Within r2SCAN with spin–orbit coupling, holes in yttrium indium oxide (Y3InO6) (Cmc2_1) is found to have a Seebeck coefficient α for a doping density of 1e+18/cm³ at 600 K of 787 μV/K, a Seebeck coefficient α for a doping density of 1e+19/cm³ at 600 K of 588 μV/K, a Seebeck coefficient α for a doping density of 1e+20/cm³ at 600 K of 390 μV/K and a Seebeck coefficient α for a doping density of 1e+21/cm³ at 600 K of 194 μV/K.

Within HSE06 with spin–orbit coupling, holes in silver gold telluride (AgAuTe) (C2/m) is found to have a Seebeck coefficient α for a doping density of 1e+18/cm³ at 900 K of 16 μV/K, a Seebeck coefficient α for a doping density of 1e+19/cm³ at 900 K of 16 μV/K, a Seebeck coefficient α for a doping density of 1e+20/cm³ at 900 K of 19 μV/K and a Seebeck coefficient α for a doping density of 1e+21/cm³ at 900 K of 35 μV/K.

Mn(SeO4)2 (C2/m) was studied in r2SCAN+rVV10 and HSE06, where its ε(0) equals 8.

Within r²SCAN, Al3O3N (R-3m) is found to have a cell volume per atom of 9 Å^3/atom.

Holes in Li2TeO3 (C2/c) was studied in HSE06 with spin–orbit coupling, where its peak thermoelectric power factor per relaxation time at 300 K equals 10 ×10¹⁰ W/(m K² s), its peak thermoelectric power factor per relaxation time at 600 K equals 15 ×10¹⁰ W/(m K² s) and its peak thermoelectric power factor per relaxation time at 900 K equals 16 ×10¹⁰ W/(m K² s).

DyBi2O4I (P4/mmm) (at 600 kelvin) was studied in r²SCAN, where its κ_L equals 2.7 W/(m K), its phonon thermal conductivity of the isotopically pure crystal equals 2.7 W/(m K), its lattice thermal conductivity at a grain size of 100 nm equals 2.3 W/(m K), its lattice thermal diffusivity (D_lat) equals 1.2 mm²/s, its C_V per unit volume equals 2.15 MJ/(m³ K) and its heat-capacity-weighted anharmonic linewidth-to-frequency ratio in percent equals 7.2.

CaBr2·6H2O (P321) was studied in HSE, where its ion-clamped dielectric constant equals 2.52, its refractive index (RI) equals 1.59, its birefringence δ equals 0.047, its below-gap reflectance equals 0.051 and its electronic polarizability equals 17.6 Å³ per formula unit.

Electrons in scandium bromide (ScBr3) (R-3) was studied in r2SCAN with spin–orbit coupling, where its peak thermoelectric power factor per relaxation time at 300 K equals 21 ×10¹⁰ W/(m K² s), its peak thermoelectric power factor per relaxation time at 600 K equals 24 ×10¹⁰ W/(m K² s) and its peak thermoelectric power factor per relaxation time at 900 K equals 22 ×10¹⁰ W/(m K² s).

PbB2O3F2 (P31m) was studied in r²SCAN, where its u_rms of F along c at 298 K equals 0.085 angstrom and its √⟨u_⊥c²⟩ of F at 298 K equals 0.094 angstrom.

Within r2SCAN with spin–orbit coupling, holes in ScB2C2 (Pbam) (remark: The undoped crystal's own electrons and holes change the coefficient by 10 μV/K or more up to 10²¹ per cm³ at 300 K, up to 10²¹ at 600 K and up to 10²¹ at 900 K, and the second set's often at heavier doping and lower temperature too. Those values, of which some even have their sign reversed, hang on the overlap, and on giving electrons and holes the same relaxation time. r2SCAN can close a real gap) is found to have a Seebeck coefficient α for a doping density of 1e+18/cm³ at 300 K of -3 μV/K, a Seebeck coefficient α for a doping density of 1e+19/cm³ at 300 K of -3 μV/K, a Seebeck coefficient α for a doping density of 1e+20/cm³ at 300 K of -3 μV/K and a Seebeck coefficient α for a doping density of 1e+21/cm³ at 300 K of -3 μV/K.

lithium zirconium nitride (Li2ZrN2) (P-3m1) (at 300 kelvin) was studied in r²SCAN, where its κ_L along a equals 16 W/(m K), its κ_lat (b axis) equals 16 W/(m K) and its lattice thermal conductivity along the c axis equals 8.0 W/(m K).

Within r²SCAN, Cu4NiSi2S7 (P1) (at 600 K) is found to have a Λ_median of heat-carrying phonons of 73 nm, a median group velocity of heat-carrying phonons of 3.3 km/s and a median lifetime of heat-carrying phonons of 19 ps.